First-principles data

| Compound | Space group | System | Method | Remark | Result |
|---|---|---|---|---|---|
| monoclinic (P21/c) Hf0.5Zr0.5O2 with Cr on 6.25% of the cation sites and compensating vacancies on 1.56% of the O sites | - | stress-free, one quasi-random Hf15Zr15Cr2O63 cell | DFT (PBEsol) | not checked against measurements | theoretical energy band gap (counting any defect levels) 1.17 eV |
| beta-Si3N4 | P63/m | interstitial O next to interstitial O, charge -1, C1 symmetry, atom: the defect's O with the shorter distance to its nearest Si, with 2 Si as neighbours | r2SCAN meta-GGA | - | Si–O–Si bond angle 110 degrees |
| the aqueous cleavage of the Si-N bond of SiF3-NHSiH3 (a cluster model of silicon nitride) by acetic acid | - | 3 further explicit waters, etchant at 1 mol/L, associative path | PBE0-D3(BJ)/SMD//B3LYP-D4 | this method missed its lab check; in ωB97M-V/SMD it lies below a neighboring minimum, so is no barrier from that side | free energy of the hydrogen-transfer transition state TS2 with respect to the isolated reactants at 25 °C 11.3 kJ mol⁻¹; free energy of the H-transfer transition state TS3 relative to the isolated reactants at 25 °C 12.2 kJ mol⁻¹ |
| gas-phase dissociative ionization e⁻ + InCl3(NHMe2) → InCl2(NHMe2) + Cl⁺ + 2 e⁻ | - | - | B2GP-PLYP-D3(BJ)//ωB97X-D3(BJ) | not checked against measurements | thermochemical threshold E$_{th}$(0 K) 16.93 eV |
| reaction dmap* → CH3N(CH3)CH2C(CH3)O* + H* on Si-terminated NiSi2(111) | - | dmap: 1-dimethylamino-2-propoxide | rev-vdW-DF2 | not checked against measurements | reaction energy with each species adsorbed separately 0.61 eV |
| OH⁻ formation from MgF(OH) by gas-phase DEA with loss of neutral MgF | - | - | PBE0-D3(BJ)//ωB97X-D3(BJ) | not checked against measurements | thermochemical threshold E$_{th}$(0 K) 2.80 eV |
| monoclinic hafnium(IV) oxide | - | Mo at the Hf position, charge -2, spin 1, about C1 symmetry, nucleus: O with 2 Hf at 1.98 to 2.07 Å and 1 Mo at 2.17 Å, 2.17 Å from the atom with the most spin | HSE06 hybrid DFT | this charge is never the stable one | isotropic hyperfine interaction with the oxygen-17 nucleus 3.19 MHz; anisotropic ¹⁷O hyperfine coupling constant b (A∥ = a + 2b) -1.06 MHz; eQV_zz/h at the ¹⁷O nucleus -1.71 MHz; asymmetry parameter of the electric-field-gradient (EFG) tensor 0.73; N↑ − N↓ in the atom's Voronoi cell 0.026 electrons; PAW-sphere s spin population of the atom -0.001 electrons |
| process ReCl$_5$(g) + e⁻ → ReCl$_4$(g) + Cl⁺(g) + 2e⁻ | - | - | PBE0-D3(BJ)//ωB97X-D3(BJ) | not checked against measurements | thermochemical threshold E$_{th}$(0 K) 15.68 eV |
| an isolated pair of neutral Kr and La atoms | - | lowest electronic state found, classical scattering by the repulsive part of the potential, by centre-of-mass energy | scalar-relativistic MP2 | not checked against measurements; less sure, as one determinant describes the pair poorly | cross section for momentum transfer at an energy of 100 eV 5.91 Å²; cross section for momentum transfer at an energy of 300 eV 3.54 Å²; cross section for momentum transfer at an energy of 1000 eV 1.87 Å²; cross section for momentum transfer at an energy of 3000 eV 0.980 Å² |
| bare W(110) slab | - | reaction Hf(NEtMe)4 → C12H31HfN4* + H* (by C-H scission; Hf(NEtMe)4 = tetrakis(ethylmethylamido)hafnium) at a full inhibitor layer of 3-hexyne (bound by hexyne → C6H9* + ½ H2; 3.4 per nm²), less one molecule per cell,, A = 1.48 nm², P = 10 Pa | transition-state theory on r2SCAN+rVV10 | not checked against measurements; assumes that the H is carried off; with estimated vibrations | log10(net TOF / s⁻¹) at 150 °C, without competing reactions -2.3; log10(net TOF / s⁻¹) at 250 °C, without competing reactions -3.2; log10(net TOF / s⁻¹) at 350 °C, without competing reactions -3.9 |
| gas-phase oxygen atom transfer reaction RuO$_4$ + CO → RuO$_3$ + CO$_2$ | - | - | r2SCAN-D4//ωB97X-D3(BJ) | the same calculation in ωB97M-V missed its lab check on transition metals' reaction enthalpies | ΔH$_{rxn}$ at 298 K -123.4 kJ mol⁻¹ |
| rearranged form of amorphous SiO2 with F | - | one impact of a neutral 25 eV H atom, incident along the normal, aimed at a point 0.1 Å from the highest Si atom, on a line that passes 0.89 Å from F 0.8 Å above the top and 0.10 Å from Si 0.4 Å below the top, slab at 0 K | r2SCAN molecular dynamics | not checked against measurements; one trajectory, not a mean; a learned potential made the glass | kinetic energy of the reflected hydrogen atom 22.79 eV; retained energy fraction of reflected H 91.2 %; exit angle of the scattered H from the surface normal 62 degrees; angle between the incident and final velocities of the scattered H 118 degrees |